Simulation summary

## monoclinic InSbSe (space group Pm), at 300 kelvin
r²SCAN+rVV10 results
upper cut-off frequency enclosing 50% of the integrated spectral thermal conductivity κ(ω) for 100 nm grains: 38 cm-1
upper cut-off frequency enclosing 90% of the integrated spectral thermal conductivity κ(ω) for 100 nm grains: 75 cm-1

## MgZnMnO4 (space group Imma), at 300 K
r²SCAN+U results
upper cut-off frequency enclosing 50% of the integrated spectral thermal conductivity κ(ω) for 100 nm grains: 111 cm-1
upper cut-off frequency enclosing 90% of the integrated spectral thermal conductivity κ(ω) for 100 nm grains: 338 cm-1